- Zr$_6$C$_2$N, (101)-oriented slab, thickness ≈ 10 Å, indexed as {301} in the underlying tetragonal cell, Ge substituted for the outermost C: DFT-PBEsol work function 4.65 eV
- Ca$_8$PdAu$_5$ (I-4), neutral Ca$_\text{i}$, 28-site supercell, all Δμ = 0 relative to the elemental phases: TM (remark: doubtful: it includes the strain energy of another functional's geometry) formation energy 0.74 eV
- La$_3$Zn$_2$Al (110) (P4/mmm), 7.8 Å thick: r2SCAN+SOC work function 3.11 eV
- TaNb$_3$C$_2$N$_2$ (P-6m2), neutral V$_\text{Nb}$ (next to 3 C and 3 N), 32-site supercell, all Δμ = 0 relative to the elemental phases: r2SCAN+SOC formation energy 3.47 eV
- In$_4$GaN$_5$ (R3m), neutral V$_\text{N}$ (site 1 of 5), 30-site supercell, all Δμ = 0 relative to the elemental phases: r2SCAN+D3(BJ) formation energy 1.83 eV
- CaLa$_3$Se$_4$ (Cmmm), S$_\text{Se}$ (next to 2 Ca and 4 La), site fraction 1/16: PET-OMAD-S (machine-learned potential) substitution energy -0.35 eV
- La$_2$Rh$_4$CuSn$_3$ (P-4m2), neutral Sn$_\text{i}$, 30-site supercell, all Δμ = 0 relative to the elemental phases: hybrid DFT (HSE06) (remark: doubtful: it includes the strain energy of another functional's geometry) formation energy -0.13 eV
- RhGaO$_4$ (110) (I4$_1$md), 11.2 Å thick: DFT (LDA) (remark: doubtful: it includes the strain energy of another functional's geometry) surface energy 1.67 J/m²
- Ta$_2$W$_4$PS$_9$Se$_2$ (P1), distant dopant pair: DFT (r2SCAN) density of states within about 0.4 eV of the Fermi level 0.420 states/eV per atom
- PdSnSe$_4$ (C2/m), freestanding sheet, 1 ML: HISS calculated band gap 1.41 eV
- UCuAs$_2$ (P4/nmm), Ni$_\text{Cu}$, site fraction 1/8: hybrid DFT (HSE06) (remark: doubtful: it includes the strain energy of another functional's geometry) substitution energy -0.69 eV
- Hf$_{20}$MoGe$_{11}$ (Amm2): DFT-PBEsol density of states within about 0.4 eV of the Fermi level 0.578 states/eV per atom
- Ba3Cu6Si2Ge (C2/m): MS1 density of states within about 0.4 eV of the Fermi level 0.393 states/eV per atom
- TiSn2S6 (R-3): r2SCAN+D3(BJ) formation energy -0.84 eV per atom
- MgHg$_3$Se$_2$Te$_2$ (Cmm2): DFT (r2SCAN) calculated widest gap near the Fermi level 0.263 eV, calculated gap between filled and empty levels 0.263 eV
- cubic hafnium vanadate (Pa-3), Sc$_\text{Hf}$, site fraction 1/4: r2SCAN+rVV10 substitution energy 3.13 eV
- Pt$_2$Te$_3$ (R-3m), Sb$_\text{Pt}$ (next to 3 Pt and 3 Te), site fraction 1/16: mBEEF density of states within about 0.4 eV of the Fermi level 0.375 states/eV per atom
- V$_4$In$_2$CN (P-3m1), P$_\text{N}$, site fraction 1/4: hybrid DFT (HSE06) density of states within about 0.4 eV of the Fermi level 0.500 states/eV per atom
- Cs2K2HgSb2 (R-3m), (11-20) surface, 6.1 Å film: hybrid DFT (HSE06) ionization energy 2.62 eV
- SrMg$_6$Al$_2$ (P4/mmm): optB88-vdW volume 24.5 Å³ per atom
- U$_2$N$_2$ICl (P4mm): hybrid DFT (HSE06) largest spin moment on one atom 1.954 μB
- AgAl (Fd-3m), (001) surface, 8.0 Å film: hybrid DFT (HSE06) calculated band gap 0.00 eV
- Pb$_2$CdSTe$_2$ (11-20) (P-3m1), 6.5 Å thick: HSEsol ionization energy 4.95 eV
- PtPdTe$_2$Se$_2$ (010) (Pc), 6.5 Å thick: hybrid DFT (HSE06) calculated smallest direct gap 1.499 eV
- Y5Rh2O12 (C2/m): DFT (r2SCAN) density of states within about 0.4 eV of the Fermi level 0.212 states/eV per atom, spin polarisation near the Fermi level -86.38 %, shear modulus (Hill average) 70.41 GPa, Young's modulus (Hill average) 184.8 GPa, largest spin moment on one atom 0.769 μB, Poisson's ratio (Hill average) 0.312
- hafnium molybdate (HfMo$_2$O$_8$) (C2/m): PET-MAD-S 1.6+D3(BJ) (machine-learned potential) volume 14.6 Å³ per atom
- AgGa7 (Fm-3m), Ge substituting for Ga (next to 12 Ga), 1 in 28: DFT (r2SCAN) (remark: doubtful) density of states within about 0.4 eV of the Fermi level 0.377 states/eV per atom
- MgCd$_3$Hg$_2$Te$_6$ (P3m1), In$_\text{Cd}$ (site 1 of 3), site fraction 1/9: DFT (LDA) calculated gap between filled and empty levels 0.000 eV
- MgTl$_2$SnTe$_4$ (I-42m), neutral V$_\text{Sn}$, 32-atom supercell: hybrid DFT (HSE06) calculated widest gap near the Fermi level 0.769 eV, calculated gap between filled and empty levels 0.769 eV
- MgRhCu2 (P4/mmm), neutral Cu-on-Rh antisite, 32-atom cell: r2SCAN+D3(BJ) density of states within about 0.4 eV of the Fermi level 0.394 states/eV per atom
- NiAs-type nickel polonide (10-10), 10.8 Å thick: DFT (LDA) work function 4.43 eV
- Sb$_6$S$_4$Te$_5$ (Cm), freestanding sheet, 2-layer: HSE06+D3(BJ) calculated band gap 0.87 eV